DFT results

When hcp Ru (11-21)[1-100] symmetric tilt grain boundary containing F (ground-state solute position, one solute per 0.84 nm² of boundary) is calculated with DFT (r2SCAN), the r_min(F–Ru) measured from the solute is 2.18 Å, the Bader partial charge of the F impurity atom is -0.70 e and the Voronoi cell volume of the F solute is 13.5 Å^3.